DFT-r2SCAN gives ZrMn2P2 in I4/mmm a volume per atom of 13.1 Å3/atom.